Computed values

At the PET-OMAD-S (machine-learned potential) level, SrAu2As2 in I4/mmm shows a formation energy from the elements of -0.46 eV atom⁻¹. At the hybrid DFT (HSE06) level, Si3Ge5 in R3m, rhombohedral (remark: doubtful: it includes the strain energy of another functional's geometry) shows a formation energy from the elements of 0.02 eV atom⁻¹.